{"compound": "PbZn3Se2Te2", "space_group": "Pm", "method": "DFT (PBEsol)", "remark": "without LO-TO splitting", "highest phonon wavenumber at q = 0 (without LO–TO splitting) [1/cm]": 226}
{"compound": "ordered Hg0.6Zn0.4Se", "space_group": "R3m", "method": "DFT-LDA", "remark": "doubtful: it includes the strain energy of another functional's geometry", "E_f [eV/atom]": -0.34}
{"compound": "Mg2AlSi", "space_group": "Amm2", "method": "PET-OMat-S (machine-learned potential)", "G_VRH [GPa]": 25.09, "E_VRH [GPa]": 65.12, "ν_VRH": 0.298, "polycrystalline P-wave velocity [km s⁻¹]": 6.377, "S-wave velocity of the polycrystalline material [km s⁻¹]": 3.422, "Debye characteristic temperature from elastic data [K]": 418.5}
{"compound": "Pt3Li2", "space_group": "P-3m1", "method": "DFT-LDA", "E_f [eV/atom]": -0.48}
{"compound": "LaAuZnAl2", "space_group": "I-4m2", "method": "PET-MAD-S 1.6 (machine-learned potential)", "remark": "without LO-TO splitting", "highest phonon wavenumber at q = 0 (without LO–TO splitting) [1/cm]": 347}
{"compound": "CaAlGa3O7", "space_group": "P1", "method": "DFT-LDA", "electron band mass [m_e]": 0.37}
{"compound": "ordered Mg0.25Zn0.25Cd0.5Se", "space_group": "Cm", "method": "LAK", "remark": "doubtful: it includes the strain energy of another functional's geometry", "E_f [eV/atom]": -0.98}
{"compound": "LaBr2I", "space_group": "Cmcm", "method": "DFT-LDA", "remark": "doubtful: it relaxed to a cell whose proportions differ from the given one's by over 8%", "E_f [eV/atom]": -2.27}
{"compound": "AgGa2S3I", "space_group": "Cm", "method": "DFT (PBEsol)", "remark": "doubtful", "orientationally averaged electronic relative permittivity εr,∞": 6.620, "long-wavelength index of refraction (isotropic average)": 2.573}
{"compound": "In2BN2P", "space_group": "Imm2", "method": "r2SCAN meta-GGA", "E_f [eV/atom]": -0.23}
{"compound": "Sc2InN3", "space_group": "Immm", "system": "-1.6% biaxial strain parallel to (010)", "method": "r2SCAN meta-GGA", "first-shell N bond distance (max.) [angstrom]": 2.313, "out-of-plane strain normal to (010) [%]": 1.257}
{"compound": "MgCuZn", "space_group": "I4mm", "method": "PET-OMAD-S (machine-learned potential)", "G_VRH [GPa]": 35.44, "E_VRH [GPa]": 91.75, "elastic stiffness coefficient c11 [GPa]": 93.00, "elastic stiffness coefficient c12 [GPa]": 74.64, "elastic stiffness coefficient c13 [GPa]": 61.32, "elastic stiffness coefficient c33 [GPa]": 91.05}
{"compound": "ordered CdS0.4Se0.4Te0.2", "space_group": "I-4m2", "method": "r2SCAN meta-GGA", "lowest optical phonon frequency at Γ (imaginary shown as negative) [1/cm]": 30.26, "directionally averaged lattice thermal conductivity κL at 300 K [W m-1 K-1]": 4.209, "κ_lat ⊥ c at 300 K [W m-1 K-1]": 4.729, "isotopically pure lattice thermal conductivity κ_pure at 300 K, averaged over x, y and z [W m-1 K-1]": 4.272}
{"compound": "LiSr2AgO4", "space_group": "P4/mmm", "method": "SG4", "elastic stiffness coefficient c33 [GPa]": 163.2, "elastic stiffness coefficient c44 [GPa]": 38.24, "ν_VRH": 0.271, "polycrystalline P-wave velocity [km s⁻¹]": 5.454, "S-wave velocity of the polycrystalline material [km s⁻¹]": 3.056, "Debye characteristic temperature from elastic data [K]": 423.4}
{"compound": "InGa3NAs3", "space_group": "Pm", "method": "WC", "remark": "doubtful: it includes the strain energy of another functional's geometry", "E_f [eV/atom]": -0.15}
{"compound": "ordered Cd0.125Hg0.375Zn0.5Se", "space_group": "P3m1", "system": "same cell size and shape as CdHg3Zn4S8", "method": "r2SCAN meta-GGA", "nearest-neighbor distance averaged over all atoms [angstrom]": 2.413, "mean distance d_avg of the 4 nearest atoms from the Se site [angstrom]": 2.454}
{"compound": "Ga4Al2AsSb5", "space_group": "P3m1", "method": "HSE06 hybrid DFT", "calculated direct gap Eg,dir [eV]": 0.231}
{"compound": "Sn2SiGe2", "space_group": "R3m", "method": "r2SCAN meta-GGA", "DOS near EF (about ±0.4 eV) [states/eV per atom]": 0.046, "highest Γ-point phonon frequency of the simulation cell [1/cm]": 381.1, "E_mix (ref. Sn2Si3 and Sn2Ge3, both R3m) [meV atom⁻¹]": 1.461}
{"compound": "AuCuGa2TeSe3", "space_group": "Cm", "method": "HSE06 hybrid DFT", "V/N [Å³/atom]": 24.6}
{"compound": "Ti3CuN", "space_group": "P63/mmc", "method": "PET-OMat-S (machine-learned potential)", "V/N [Å³/atom]": 13.5}
{"compound": "Sr2AuCuAs2", "space_group": "P-6m2", "method": "DFT (PBEsol)", "E_f [eV/atom]": -0.85}
{"compound": "SnSeS", "space_group": "I2_12_12_1", "method": "r2SCAN+rVV10", "remark": "doubtful: it relaxed to a cell whose proportions differ from the given one's by over 8%", "E_f [eV/atom]": -0.43}
{"compound": "Cs2BaCaZnSe4", "space_group": "Cm", "method": "r2SCAN meta-GGA", "lowest optical phonon frequency at Γ (imaginary shown as negative) [1/cm]": 10.04, "orientationally averaged electronic relative permittivity εr,∞": 4.113, "long-wavelength index of refraction (isotropic average)": 2.028}
{"compound": "ordered YMo0.5W0.5O4", "space_group": "C2", "method": "DFT-LDA", "remark": "doubtful: it includes the strain energy of another functional's geometry", "E_f [eV/atom]": -3.08}
{"compound": "Rh2Cu3", "space_group": "R-3m", "method": "HSE03", "remark": "without LO-TO splitting", "highest phonon wavenumber at q = 0 (without LO–TO splitting) [1/cm]": 236}
{"compound": "BaAgSeF", "space_group": "P4/nmm", "method": "HSE06 hybrid DFT", "unit-cell parameter a [angstrom]": 4.363, "c lattice constant [angstrom]": 9.518, "crystallographic density Dx [g cm⁻³]": 6.291, "nearest-neighbor distance averaged over all atoms [angstrom]": 2.714, "minimum first-shell coordination distance d_min of Ba [angstrom]": 2.652, "first-shell Ba bond distance (max.) [angstrom]": 2.652}
{"compound": "ordered Ge0.375Si0.625", "space_group": "R3m", "system": "uniaxial [0001] strain of -0.8%", "method": "HSE06 hybrid DFT", "unit-cell parameter a [angstrom]": 3.912, "c lattice constant [angstrom]": 37.98, "crystallographic density Dx [g cm⁻³]": 3.547, "nearest-neighbor distance averaged over all atoms [angstrom]": 2.374, "minimum first-shell coordination distance d_min of Si [angstrom]": 2.343, "first-shell Si bond distance (max.) [angstrom]": 2.398}
{"compound": "ordered Zr1.5Ti0.5Pd", "space_group": "Amm2", "method": "TM", "DOS near EF (about ±0.4 eV) [states/eV per atom]": 0.755, "E_mix (ref. Zr2Pd and Ti2Pd, both I4/mmm) [meV atom⁻¹]": 26.14}
{"compound": "Cu2ZnCl4", "space_group": "P-42m", "method": "DFT (PBEsol)", "E_f [eV/atom]": -0.75}
{"compound": "La2YLuO6", "space_group": "P2_1/c", "method": "r2SCAN+D3(BJ)-ATM", "orientationally averaged effective hole mass (harmonic average) [m_e]": 1.155}
{"compound": "ScHfIr2", "space_group": "Fm-3m", "method": "rev-vdW-DF2", "V/N [Å³/atom]": 17.0}
{"compound": "ordered Sn0.4Si0.4Ge0.2", "space_group": "R3m", "method": "rev-vdW-DF2", "DOS near EF (about ±0.4 eV) [states/eV per atom]": 0.086, "E_mix (ref. Sn2Si3 and Sn2Ge3, both R3m) [meV atom⁻¹]": 14.22}